LaMn3Ti4O12 (Im-3, No. 204), (110) surface plane
functional: DFT (r2SCAN)
E_surf: 1.34 J m⁻²

LaTaO4 (Cmc21, No. 36), (081) surface plane
functional: DFT (r2SCAN)
remark: perhaps lowered by a distortion
E_surf: 1.04 J m⁻²

GeNb2Te2Se2 (P21/c, No. 14)
functional: r2SCAN+rVV10
magnetic moment: 0.00 μB/atom

Ca3TbAu2As4 (R-3m, No. 166)
functional: DFT (r2SCAN)
mass density: 6.79 g/cc
E_compound − E_competing phases: 28 meV/atom
density of states at the Fermi level: 0.26 per eV per atom

GdIn16CrAs6Se36 (P1, No. 1)
functional: r2SCAN+rVV10
remark: the magnetic order is undecided
largest atomic magnetic moment: 6.98 μB
magnetisation μ0M: 0.07 T
energy of the lowest non-ferromagnetic order relative to the ferromagnetic state: 0.0 meV per magnetic atom

LiBaTeF (P4/nmm, No. 129)
functional: r2SCAN+rVV10
E_compound − E_competing phases: 52 meV/atom

MgSi4C4O (P3m1)
functional: DFT (PBEsol)
magnetic moment: 0.00 μB/atom

In2ZrN2 (P-3m1, No. 164)
functional: DFT (r2SCAN)
cell volume per atom: 18.9 Å³/atom

VMnCo3Si (R3m, No. 160), (0001) surface plane
functional: DFT (r2SCAN)
E_surf: 2.31 J m⁻²

Bi2BeTa2O9 (Cc, No. 9), (010) surface plane
functional: DFT (r2SCAN)
E_surf: 1.11 J m⁻²

Cs3Ti8O16 (C2/m)
functional: DFT (r2SCAN)
bulk modulus K: 83 GPa

orthorhombic RuB2
functional: DFT (r2SCAN)
magnetic moment: 0.00 μB/atom

kyawthuite (BiSbO4) (C2/c, No. 15), (100) surface plane, slab: large
functional: the study of adsorption in HSE06 (starting from r2SCAN's structures)
OH adsorption energy (HSE06): 2.39 eV

MgO (Fm-3m, No. 225)
functional: HSE06 with spin-orbit coupling where it matters, over all directions
electron band mass: 0.36 m₀

Pt2CuB (Cmcm)
functional: DFT (r2SCAN)
magnetic moment: 0.00 μB/atom

ReOsGaSi2 (I4mm)
functional: DFT (r2SCAN)
mass density: 12.47 g/cc
cohesive energy Ec: 5.87 eV/atom
density of states at the Fermi level: 0.059 per eV per atom

PdBi (P63/mmc, No. 194), (11-22) surface plane, slab: large
functional: DFT (r2SCAN)
adsorption energy of COOH calculated with the r²SCAN functional: -0.54 eV
adsorption energy of HCOO calculated with the r²SCAN functional: -0.81 eV
r2SCAN adsorption energy difference (COOH minus HCOO): 0.27 eV

BiZnF7 (Imma, No. 74), (101) surface plane
functional: r2SCAN+rVV10
remark: from the mean of two faces 0.9 eV apart
ionisation potential from a semi-local functional: 9.50 eV
electron affinity at the semilocal level: 7.91 eV

BaIrGe (P4/nmm, No. 129)
functional: DFT (r2SCAN)
shear modulus μ: 21 GPa
Young's modulus: 52 GPa

Th2CuGa2Si3 (P3m1, No. 156), (0001) surface plane
functional: DFT (r2SCAN)
remark: on the second side of (0001), nearest to Ga and Si
r2SCAN activation energy for H2 dissociation from the gas phase: 1.2 eV
H2 dissociation TS energy (r2SCAN): 1.20 eV

LuZrCo2Si2 (P21/m), (101) surface
functional: DFT (r2SCAN)
vacuum work function: 3.34 eV

Co4Ge3As (P-1, No. 2), (001) surface plane
functional: DFT (r2SCAN)
Ead of H using r²SCAN: -0.39 eV
Ead of S using r²SCAN: -1.13 eV
r2SCAN adsorption energy of H relative to that of S: 0.75 eV

CdZnBe3S5 (P1, No. 1), phosphorus on the sulfur site
functional: the study of a defect (r2SCAN+rVV10, along one configuration coordinate)
Huang–Rhys parameter S of the defect center: 8.3
acceptor emission bandwidth at RT: 0.37 eV

As2OS2 (P21/c, No. 14)
functional: HSE06+D3
heat of formation: -0.38 eV/atom

CsSc2ThTe2 (P4/mmm, No. 123), (001) surface plane
functional: DFT (r2SCAN)
E_surf: 0.20 J m⁻²

CuNbWO6 (P-421m, No. 113)
functional: hybrid DFT (HSE06)
calculated VBM–CBM gap: 1.68 eV

LiNiSn (P63/mmc, No. 194), (11-20) surface plane
functional: DFT (r2SCAN)
remark: on (11−20), next to Li and Ni
dissociative chemisorption energy of H2 with fragments on neighbouring sites at the r²SCAN level: -0.27 eV

CsTh2As3 (P-3m1, No. 164)
functional: DD-RSH-CAM with spin-orbit coupling
calculated VBM–CBM gap: 1.00 eV

Sb2SiO5 (P21/c, No. 14), (100) surface plane
functional: DFT (r2SCAN)
E_surf: 0.04 J m⁻²

LuPa3N4 (Cmmm, No. 65), (100) surface plane
functional: DFT (r2SCAN)
E_surf: 1.68 J m⁻²

AgMg23W7TcO48 (P1, No. 1)
functional: r2SCANh
mass density: 5.74 g/cc

Ta3Se (P42/nbc, No. 133)
functional: r2SCAN+rVV10
cell volume per atom: 17.0 Å³/atom